First-principles data

1. BaVS3 (barium vanadium sulfide) (Cc): r2SCAN V_zz at the Ba nucleus -3.26 ×10²¹ V/m², Ba-site field-gradient asymmetry parameter 0.66, size of the Ba NMR quadrupolar coupling C_Q 18.6 MHz, highest zero-field quadrupole resonance frequency of the Ba nuclei 9.97 MHz, V_zz at the V nucleus 8.90 ×10²¹ V/m², V-site field-gradient asymmetry parameter 0.16
2. AgNiPd2O6 (C2/m): r2SCAN+U V_zz at the Ag nucleus -6.35 ×10²¹ V/m², Ag-site field-gradient asymmetry parameter 0.43, V_zz at the Ni nucleus -3.20 ×10²¹ V/m², Ni-site field-gradient asymmetry parameter 0.31, size of the Ni NMR quadrupolar coupling C_Q 12.5 MHz, highest zero-field quadrupole resonance frequency of the Ni nuclei 6.37 MHz